We ran r²SCAN+rVV10 on a Cl atom (bonded to Cl) of intact adsorbed Cl2 on bare monoclinic HfO2(-111) (coverage 0.76 per nm²) (remark: at best metastable, as a reacted form is lower) and found that its Cl–Cl bond length is 2.06 Å and its height above the topmost non-hydrogen atom of the adsorbate-free surface is 2.1 Å.